- hydrogen-passivated Si$_{0.5}$Ge$_{0.5}$(100)-(2×1) surface with a single H on every dimer atom, reaction Si-H* + RuCp2 → Si-Ru(C5H5)* + CpH (with further changes of bonds; RuCp2 = bis(cyclopentadienyl)ruthenium), 1.22 nm² cell, gas at 10 Pa: transition-state theory on HSE06-D3(BJ)//r2SCAN+rVV10 (remark: r2SCAN+rVV10 missed its lab check on sticking probabilities; one random arrangement of the alloy) Arrhenius activation energy referenced to the adsorbed state at 250 °C 1.77 eV, common logarithm of the forward reaction rate coefficient (per second, from the adsorbed state) at 250 °C -4.2, log10 of the reverse rate constant in s⁻¹ at 250 °C 12.0, log10 of the fraction of impinging molecules that react at 250 °C -14.7
- pristine Ru(0001), reaction HfCp2Me2 → C12H15Hf* + H* (by C-H scission; HfCp2Me2 = bis(cyclopentadienyl)dimethylhafnium) at a full inhibitor layer of (dimethylamino)trimethylsilane (bound by SiMe3(NMe2) → SiC5H14N* + ½ H2; 1.9 per nm²), less one molecule per cell,, 1.57 nm² cell, gas at 10 Pa: transition-state theory on r2SCAN+rVV10 (remark: not checked against measurements; an unconfirmed saddle; no path to this product was searched; the inhibitors move aside, over an unknown barrier; with estimated vibrations) log₁₀ of the net reaction rate per surface site (s⁻¹) at 150 °C, side reactions ignored 4.1, log₁₀ of the net reaction rate per surface site (s⁻¹) at 250 °C, side reactions ignored 4.1, log₁₀ of the net reaction rate per surface site (s⁻¹) at 350 °C, side reactions ignored 4.1
- bare TiN(100), reaction [C9H15N2]* + Ru(tmm)(CO)3 → [C9H15N2]Ru(tmm)(CO)2* + CO (Ru(tmm)(CO)3 = tricarbonyl(trimethylenemethane)ruthenium) at a full inhibitor layer of 1,3-diisopropylimidazol-2-ylidene (bound by IiPr → C9H15N2* + ½ H2; 1.7 per nm²), 1.78 nm² cell, gas at 10 Pa: transition-state theory on optB88-vdW//r2SCAN+rVV10 (remark: not checked against measurements; from a constrained structure, not a true saddle; its electronic state is in doubt; with estimated vibrations) common logarithm of the forward reaction rate coefficient (per second, from the adsorbed state) at 250 °C -31.8
- Cu2O(100) with 5.6 bridging OH per nm² (a model of copper's native oxide), carrying the product of MoCp2H2 → MoH(C5H5)2* + H*, reaction MoH(C5H5)2* + H2 → MoH2(C5H5)* + CpH, 1.43 nm² cell, gas at 10 Pa: transition-state theory on rev-vdW-DF2//r2SCAN+rVV10 (remark: not checked against measurements) log₁₀ of the net reaction rate per surface site (s⁻¹) at 150 °C, side reactions ignored -20.1, log₁₀ of the net reaction rate per surface site (s⁻¹) at 250 °C, side reactions ignored -15.7, log₁₀ of the net reaction rate per surface site (s⁻¹) at 350 °C, side reactions ignored -12.7, log₁₀ of the net reaction rate per surface site (s⁻¹) at 450 °C, side reactions ignored -10.6
- Si(100)-(2×1), with one OH and one H on each dimer, and every OH on the same side of the row, reaction Si-H* + MoCl5 → Si-Cl* + MoHCl4 at a full inhibitor layer of (dimethylamino)trimethylsilane (bound by SiMe3(NMe2) + H* → SiC3H9* + C2H7N; 3.4 per nm²), less one molecule per cell,, 1.18 nm² cell: optB88-vdW//r2SCAN+rVV10 (remark: not checked against measurements) reaction energy with the products still adsorbed, referenced to the separated reactants -0.93 eV, reaction energy including product desorption, relative to the separated reactants -0.19 eV
- a-HfO$_{2}$ (6.7 OH/nm²), reaction O-H* + Hf(OiPr)4 → O-Hf(OiPr)3* + iPrOH (Hf(OiPr)4 = tetraisopropoxohafnium) at a full inhibitor layer of aniline (bound by aniline + OH* → C6H6N* + H2O; 4.2 per nm²), less one molecule per cell,, 1.19 nm² cell: r2SCAN+rVV10 (remark: not checked against measurements; a surface atom is drawn up, over an unknown barrier; one patch of a glass that a learned potential made) reaction energy with the products still adsorbed, referenced to the separated reactants -0.52 eV, reaction energy including product desorption, relative to the separated reactants 0.28 eV
- bare Ru(0001) versus hydroxylated monoclinic HfO2(-111), with 2.3 terminal OH and 2.3 bridging OH per nm², initial uptake of RuO4 with no inhibitor, precursor at 10 Pa: transition-state theory on optB88-vdW//r2SCAN+rVV10 (no better than guessing on published processes) (remark: r2SCAN+rVV10 missed its lab check on sticking probabilities; first steps on ideal surfaces, not a film's selectivity; the limits are for a further step that takes 1 s or no time; this approach missed its lab check on selectivity; uptake on Ru(0001) may be too high; uptake on crystalline HfO2 may be too low) lower limit of log10 of the uptake rate on Ru(0001) over that on crystalline HfO2 (150 °C) 3.8, lower limit of log10 of the uptake rate on Ru(0001) over that on crystalline HfO2 (250 °C) 4.0, lower limit of log10 of the uptake rate on Ru(0001) over that on crystalline HfO2 (350 °C) 4.1, upper limit of log10 of the uptake rate on Ru(0001) over that on crystalline HfO2 (150 °C) 9.2, upper limit of log10 of the uptake rate on Ru(0001) over that on crystalline HfO2 (250 °C) 10.9, upper limit of log10 of the uptake rate on Ru(0001) over that on crystalline HfO2 (350 °C) 11.9
- amorphous WO3 with 4.1 OH per nm² (a model of tungsten's native oxide), carrying the product of MoO2(acac)2 → MoO2(acac)* + acac*, reaction MoO2(acac)* + H2 → MoHO2* + Hacac, 1.46 nm² cell, gas at 10 Pa: transition-state theory on HSE06-D3(BJ)//r2SCAN+rVV10 (remark: not checked against measurements; a structure isn't fully relaxed; one patch of a glass that a learned potential made; the precursor's own reaction is doubtful) log₁₀ of the net reaction rate per surface site (s⁻¹) at 150 °C, side reactions ignored -9.8, log₁₀ of the net reaction rate per surface site (s⁻¹) at 250 °C, side reactions ignored -7.4, log₁₀ of the net reaction rate per surface site (s⁻¹) at 350 °C, side reactions ignored -5.9, log₁₀ of the net reaction rate per surface site (s⁻¹) at 450 °C, side reactions ignored -4.7
- a-Al$_{2}$O$_{3}$, 7.2 OH·nm⁻², with O-Ru(C$_{5}$H$_{5}$)* from ruthenocene (O-H* + RuCp2 → O-Ru(C$_{5}$H$_{5}$)* + CpH), reaction Ru(C5H5)* + H2 → RuH(C5H5)* + H* (with that H on an atom that held the fragment), 1.11 nm² cell, gas at 10 Pa: transition-state theory on optB88-vdW//r2SCAN+rVV10 (remark: not checked against measurements; a bond of the adsorbed molecule is much longer than in the gas; one patch of a glass that a learned potential made; the product can fall back, so it assumes a further step that takes 1 s; the slab has a lower form) log₁₀ of the net reaction rate per surface site (s⁻¹) at 150 °C, side reactions ignored -16.0, log₁₀ of the net reaction rate per surface site (s⁻¹) at 250 °C, side reactions ignored -15.0, log₁₀ of the net reaction rate per surface site (s⁻¹) at 350 °C, side reactions ignored -14.3, log₁₀ of the net reaction rate per surface site (s⁻¹) at 450 °C, side reactions ignored -13.8
- amorphous TiO$_{2}$ surface of 4.1 OH/nm² carrying the O-MoO$_{2}$Br* product of the MoO$_{2}$Br$_{2}$ step O-H* + MoO$_{2}$Br$_{2}$ → O-MoO$_{2}$Br* + HBr, reaction MoO2Br* + H2 → MoHOBr(OH)*, 1.46 nm² cell, gas at 10 Pa: transition-state theory on ωB97M-V//r2SCAN+rVV10 (remark: not checked against measurements; one patch of a glass that a learned potential made; the precursor's own reaction is doubtful; the product can fall back, so it assumes a further step that takes 1 s; with estimated vibrations) log₁₀ of the net reaction rate per surface site (s⁻¹) at 150 °C, side reactions ignored -18.1, log₁₀ of the net reaction rate per surface site (s⁻¹) at 250 °C, side reactions ignored -14.3, log₁₀ of the net reaction rate per surface site (s⁻¹) at 350 °C, side reactions ignored -11.7, log₁₀ of the net reaction rate per surface site (s⁻¹) at 450 °C, side reactions ignored -10.9
- bare C54-TiSi2(001), reaction C4H10O3P* + H2O → BuPO3H2 + OH* at a full inhibitor layer of butylphosphonic acid (bound by BuPO3H2 → PC4H10O3* + H*; 3.8 per nm²), 1.57 nm² cell, gas at 10 Pa: transition-state theory on rev-vdW-DF2//r2SCAN+rVV10 (remark: r2SCAN+rVV10 missed its lab check on layers' densities and losses; includes a rearrangement of the surface; the saddle may be that of another motion; the slab has a lower form) Arrhenius activation energy referenced to the adsorbed state at 250 °C 0.88 eV, common logarithm of the forward reaction rate coefficient (per second, from the adsorbed state) at 250 °C 5.2
- amorphous MoO3 with 4.1 OH per nm² (a model of molybdenum's native oxide), reaction O-H* + Ru(EtCp)2 → O-Ru(EtCp)* + EtCpH (Ru(EtCp)2 = bis(ethylcyclopentadienyl)ruthenium) at a full inhibitor layer of pyridine (bound by pyridine → C5H4N* + H*; 2.0 per nm²), 1.46 nm² cell: rev-vdW-DF2//r2SCAN+rVV10 (remark: not checked against measurements; a structure isn't fully relaxed; its electronic state is in doubt; one patch of a glass that a learned potential made) reaction energy including product desorption, relative to the separated reactants 1.31 eV
- bare Mo(110), reaction [C4H9S]* + AlCl3 → Cl* + [C4H9S]AlCl2 at a full inhibitor layer of butanethiol (bound by BuSH → C4H9S* + ½ H2; 5.9 per nm²), 1.54 nm² cell: r2SCAN+rVV10 (remark: not checked against measurements) reaction energy including product desorption, relative to the separated reactants 2.01 eV
- pristine W(110), MoCl5 adsorbed on a full inhibitor layer of 1-octanethiol (bound by OctSH → C8H17S* + ½ H2; 6.1 per nm²), less one molecule per cell,, 1.48 nm² cell: transition-state theory on rev-vdW-DF2//r2SCAN+rVV10 (remark: not checked against measurements; it binds more strongly between the inhibitors; the adsorbed precursor is ionized, so this holds only at about one per cell; with estimated vibrations) activation energy for molecular desorption from the Arrhenius equation at 400 °C 0.84 eV, base-10 logarithm of the rate constant for desorption of the intact molecule in s⁻¹ at 250 °C 8.7, base-10 logarithm of the rate constant for desorption of the intact molecule in s⁻¹ at 400 °C 10.5, base-10 logarithm of the rate constant for desorption of the intact molecule in s⁻¹ at 550 °C 11.7
- (0001)-oriented 4H-SiC whose topmost Si atoms each carry one OH, reaction Mo(PhEt)2 → Mo(PhEt)* + PhEt (Mo(PhEt)2 = bis(ethylbenzene)molybdenum), 0.98 nm² cell, gas at 10 Pa: transition-state theory on HSE06-D3(BJ)//r2SCAN+rVV10 (remark: not checked against measurements; its electronic state is in doubt; on the hexagonally stacked one of this polytype's two terraces; the path was followed in a higher electronic state) E$_{A}$ (Arrhenius) for volatile product desorption at 250 °C 0.63 eV, log10 of the desorption rate constant of the gaseous product in s⁻¹ at 250 °C 11.2
- amorphous Si$_{2}$N$_{2}$O (1.7 NH$_{2}$/nm², 3.4 OH/nm², 3.4 NH/nm²), reaction O-H* + RuCp2 → O-Ru(C5H5)* + CpH (RuCp2 = bis(cyclopentadienyl)ruthenium), 1.18 nm² cell, gas at 10 Pa: transition-state theory on HSE06-D3(BJ)//r2SCAN+rVV10 (remark: not checked against measurements; its edge-sharing tetrahedra may be unusually reactive; one patch of a glass that a learned potential made; the slab has a lower form) E$_{A}$ (Arrhenius) for volatile product desorption at 250 °C 1.41 eV, log10 of the desorption rate constant of the gaseous product in s⁻¹ at 250 °C 5.3
- pristine Cu(111), reaction Ru(EtCp)(dmpd) → C14H19Ru* + H* (by C-H scission; Ru(EtCp)(dmpd) = (2,4-dimethylpentadienyl)(ethylcyclopentadienyl)ruthenium) at a full inhibitor layer of butanethiol (bound by BuSH → C4H9S* + ½ H2; 6.1 per nm²), 1.48 nm² cell, gas at 10 Pa: transition-state theory on rev-vdW-DF2//r2SCAN+rVV10 (remark: not checked against measurements; a surface atom is drawn up, over an unknown barrier; from a constrained structure, not a true saddle; includes a rearrangement of the surface; the final products' energy is unknown; the inhibitors move aside, over an unknown barrier; with estimated vibrations) log₁₀ of the net reaction rate per surface site (s⁻¹) at 150 °C, side reactions ignored -43.9, log₁₀ of the net reaction rate per surface site (s⁻¹) at 250 °C, side reactions ignored -35.7, log₁₀ of the net reaction rate per surface site (s⁻¹) at 350 °C, side reactions ignored -30.1
- non-crystalline RuO$_{2}$ skin on Ru(0001) carrying 3.8 OH groups per nm² (native oxide of ruthenium, modelled), reaction O-H* + Hf(NMe2)4 → O-Hf(NMe2)3* + HNMe2 (Hf(NMe2)4 = tetrakis(dimethylamido)hafnium) at a full inhibitor layer of acetylacetone (enol) (bound by Hacac + OH* → C5H7O2* + H2O; 2.5 per nm²), less one molecule per cell,, 1.57 nm² cell: optB88-vdW//r2SCAN+rVV10 (remark: not checked against measurements; an unconfirmed saddle; its electronic state is in doubt; one patch of a glass that a learned potential made; other bonds change too) ΔE‡ relative to the separated reactants -1.63 eV, ΔE$_{TS}$ = E$_{TS}$(with inhibitor) − E$_{TS}$(without inhibitor), best site on each surface 1.59 eV
- methylated a-SiO$_{2}$ slab modeling SiOCH, bearing 2.8 Si-CH$_{3}$ groups and 1.4 OH groups per nm², reaction C3H9Si* + HNMe2 → C5H15NSi + H* (HNMe2 = dimethylamine) at a full inhibitor layer of (dimethylamino)trimethylsilane (bound by SiMe3(NMe2) + H* → SiC3H9* + C2H7N; 0.7 per nm²), 1.45 nm² cell, gas at 10 Pa: transition-state theory on optB88-vdW//r2SCAN+rVV10 (remark: r2SCAN+rVV10 missed its lab check on layers' densities and losses; a higher saddle may lie on the way; one patch of a glass that a learned potential made; the slab may have a lower form) Arrhenius activation energy referenced to the adsorbed state at 250 °C 1.08 eV, common logarithm of the forward reaction rate coefficient (per second, from the adsorbed state) at 250 °C -0.1, log10 of the reverse rate constant in s⁻¹ at 250 °C 7.4, log10 of the fraction of impinging molecules that react at 250 °C -12.1
- pristine Pt(111), MoO2Cl2 adsorbed on a full inhibitor layer of butylphosphonic acid (bound by BuPO3H2 → PC4H10O3* + ½ H2; 4.8 per nm²), less one molecule per cell,, 1.67 nm² cell, gas at 10 Pa: transition-state theory on r2SCAN+rVV10 (remark: not checked against measurements; the reference layer relaxed to a lower form; with estimated vibrations) log10 of the equilibrium site occupancy (fraction of sites) by the intact molecule at 400 °C, neglecting reactions -0.5
- pristine Ta(110), reaction SiMe3(NMe2) → SiMe3* + NMe2* (SiMe3(NMe2) = (dimethylamino)trimethylsilane), 1.23 nm² cell: r2SCAN+rVV10 (remark: this method missed its lab check on barriers; a higher saddle may lie on the way; an unconfirmed saddle) activation energy from the adsorbed state 0.50 eV, ΔE‡ relative to the separated reactants -0.71 eV
- amorphous Si3N4 with 4.3 NH2 and 4.3 NH per nm², reaction N-H* + MoCl5 → N-MoCl4* + HCl at a full inhibitor layer of phenol (bound by phenol → C6H5O* + H*; 1.7 per nm²), 1.16 nm² cell, gas at 10 Pa: transition-state theory on HSE06-D3(BJ)//r2SCAN+rVV10 (remark: not checked against measurements; its edge-sharing tetrahedra may be unusually reactive; one patch of a glass that a learned potential made; the slab has a lower form; with estimated vibrations) Arrhenius activation energy referenced to the adsorbed state at 400 °C 0.85 eV, common logarithm of the forward reaction rate coefficient (per second, from the adsorbed state) at 400 °C 6.9, log10 of the reverse rate constant in s⁻¹ at 400 °C 9.1, log10 of the fraction of impinging molecules that react at 400 °C -0.1
- clean NiAl(110) surface, reaction [C4H9S]* + Ru(EtCp)2 → EtCp* + [C4H9S]Ru(EtCp) (Ru(EtCp)2 = bis(ethylcyclopentadienyl)ruthenium) at a full inhibitor layer of butanethiol (bound by BuSH → C4H9S* + ½ H2; 6.5 per nm²), 0.92 nm² cell, gas at 10 Pa: transition-state theory on rev-vdW-DF2//r2SCAN+rVV10 (remark: not checked against measurements; a surface atom is drawn up, over an unknown barrier; an inhibitor lifts off the surface, over an unknown barrier; crowded by its periodic images; from a constrained structure, not a true saddle; with estimated vibrations) common logarithm of the forward reaction rate coefficient (per second, from the adsorbed state) at 250 °C -30.1
- pristine Co(0001), reaction Mo(PhEt)2 → Mo(PhEt)* + PhEt* (Mo(PhEt)2 = bis(ethylbenzene)molybdenum), 1.47 nm² cell, gas at 10 Pa: transition-state theory on r2SCAN+rVV10 (remark: this method missed its lab check on sticking probabilities; from a constrained structure, not a true saddle; the adsorbed molecule has a nearly broken bond; with estimated vibrations) Arrhenius activation energy referenced to the adsorbed state at 250 °C 0.10 eV, log10 A (s⁻¹), reaction from the adsorbed state, 250 °C 12.2, common logarithm of the forward reaction rate coefficient (per second, from the adsorbed state) at 250 °C 11.2